Calculated properties

1T-TiS2, +2% [11-20] uniaxial strain; HSE12s; calculated VBM–CBM gap 0.70 eV; vs measured: unstrained TiS2 (C6 (CdI2 type), P-3m1): optical gap 0.7 eV (298 K, near-stoichiometric, slightly Ti-rich)
Sn2As2STe4 (No. 164); LDA; calculated VBM–CBM gap 0.24 eV
Co2LaSrN2 (No. 115), fixed SrLaRh2N2 cell; HSE06; calculated VBM–CBM gap 0.00 eV
CrAl2Ga2 (Fmmm); WC; calculated VBM–CBM gap 0.00 eV
CaS2 (Immm), on the lattice of BaS2; B3PW91; calculated VBM–CBM gap 2.19 eV
MnCaSi2O6 (No. 148), -1% [11-20] uniaxial strain; PBEsol; calculated VBM–CBM gap 0.65 eV
Al4MgSr (No. 191), +1% [11-20] uniaxial strain; HSE06; calculated VBM–CBM gap 0.00 eV
SnPt6Ta (No. 123); HISS; calculated VBM–CBM gap 0.00 eV